ZnSe (P42/mnm), Sb substituting for Se, 1 in 16; r2SCAN+SOC (remark: doubtful: it includes the strain energy of another functional's geometry); substitution energy: 2.75 eV
ScZrS (P4/nmm), (100) surface, 7.2 Å film; r2SCAN+SOC; density of states within about 0.2 eV of the Fermi energy: 1.063 states/eV per atom
KCdBiCl₆(11-20) slab (P312, #149), 3.5 Å thick film; GGA-PBEsol; computed lowest direct bandgap: 2.913 eV
LaNi₂SnP(100) slab (P4/nmm, #129), 6.4 Å thick film; HSEsol (remark: doubtful: it includes the strain energy of another functional's geometry); surface energy σ: 1.23 J/m2
CsHgBrI₂(100) slab (P2₁/m, #11), 7.8 Å thick film; DFT-LDA; ionization potential (IP): 6.03 eV
RaGaAs(11-20) slab (P3m1, #156), 10.9 Å thick film; GGA-PBEsol; WF: 3.10 eV
Ta2Nb (P-3m1), (10-10) surface, 8.0 Å film; GGA-PBEsol; density of states within about 0.2 eV of the Fermi energy: 1.468 states/eV per atom
Y₃Pd₂Zn(10-10) slab (P-3m1, #164), 8.5 Å thick film; AM05; WF: 2.44 eV
HfTiN2 (P63/mmc); PET-OMAD-S (machine-learned potential); Hill-averaged shear modulus G_H: 154.6 GPa; Hill Young's modulus E_H: 383.5 GPa; C11: 446.7 GPa; C12: 145.6 GPa; C13: 140.0 GPa; C33: 468.3 GPa
TiNb5C3 (R3), neutral Ti vacancy, 36-atom cell; r²SCAN; density of states within about 0.4 eV of the Fermi energy: 0.566 states/eV per atom
SrRu₂O₆(11-20) slab (P-31m, #162), 10.5 Å thick film; HSEsol (remark: doubtful: the run may have ended in a false, metastable or unconverged electronic or spin state); WF: 5.35 eV
Mg₂CdS₂Se (Cmc2₁, #36); r2SCANh; computed largest E_g near the Fermi energy: 3.536 eV; computed occupied-unoccupied gap: 3.536 eV
Zr₂BiAs (P6₃/mmc, #194), substitutional Pb on the Bi site, 1/8 substitution; GGA-PBEsol; substitution energy: 0.73 eV
Rh2AsBi (P21/c); GGA-PBEsol; density of states within about 0.4 eV of the Fermi energy: 0.546 states/eV per atom
trinickel aluminide (Ni₃Al) (P6₃/mmc, #194); DFT-LDA; net spin moment: 0.07 μB/atom; vs expt.: Ni3Al (L12, Pm-3m): saturation moment per atom 0.0575 μB
YCuMoWO8 (P1); evGW0@r2SCAN; strong-absorption onset (α = 10 μm⁻¹): 2.242 eV; 589 nm reflectivity: 24.95 %; index of refraction n for 589 nm light: 2.982; Im(ñ) at 589 nm: 0.192; index of refraction n for 193 nm light: 2.360; Im(ñ) at 193 nm: 1.408
RuPdP (F-43m), (110) surface, 5.9 Å film; optB88-vdW; surface energy σ: 1.74 J/m2
ScInCrF₆(100) slab (C2, #5), 11.6 Å thick film; HSE; CBM depth below vacuum: 2.09 eV
InHBr(001) slab (C2/m, #12), 13.4 Å thick film; HSE; computed lowest direct bandgap: 3.051 eV
FrAgF₅(100) slab (C2/m, #12), 13.3 Å thick film; HISS (remark: doubtful: it includes the strain energy of another functional's geometry); surface energy σ: 0.08 J/m2
AlAsSiS (P3m1); rVV10; volume: 23.1 Å³/atom
Cd3Y3Au2Ag (P-62m); rMS-RPBEl; formation energy: -0.66 eV atom⁻¹
bismuth oxysulfide (Bi₂O₂S) (Pnnm, #58), (100) surface plane, 5.7 Å thick film; GGA-PBEsol; ionization potential (IP): 5.25 eV
chromium diphosphide (CrP₂), (100) film, around 7 angstroms thick, outermost chromium swapped out for tungsten; HSE; density of states within about 0.2 eV of the Fermi energy: 0.313 states/eV per atom
CdZn₂S₃ (R3m, #160); GGA-PBEsol; formation energy: -0.74 eV atom⁻¹
Ti₂V₁₃W₁₂ (I4/mmm, #139), closely spaced dopants; r²SCAN; lattice parameter a: 9.234 angstrom; c: 9.267 angstrom; minimum Ti–Ti separation: 3.081 angstrom
rhombohedral barium titanate (R3m, #160), substitutional Cd on the Ti site, 1/7 substitution; DD-r2SCANH (remark: doubtful: the moment doesn't fit the electron count, so bands are partly filled on this k-mesh); computed largest E_g near the Fermi energy: 3.718 eV; computed occupied-unoccupied gap: 0.000 eV; cell spin magnetic moment: 1.25 μB; maximum spin magnetic moment on a single atom: 0.127 μB; vs expt.: BaTiO3 (P4mm): band gap 3.3 eV (n-type)
YFe2GeP (I4mm), As substituting for P, 1 in 5; r2SCAN+SOC; substitution energy: 1.01 eV
Pt2Au (I4/mmm), (110) surface, 9.9 Å film; vdW-DF-cx; density of states within about 0.2 eV of the Fermi energy: 1.390 states/eV per atom
Hf₈CN₇ (P2/m, #10), neutral vacant N site (site 4 of 5), 32-atom cell, μ_i = μ_i(pure element); GGA-PBEsol; energy of formation: 3.48 eV
LaTi2Ga4 (I4/mmm), (100) surface, 13.7 Å film; mBEEF; density of states within about 0.2 eV of the Fermi energy: 0.966 states/eV per atom
VCr3Al5 (Imm2); GGA-PBEsol; Θ_D (elastic): 547.6 K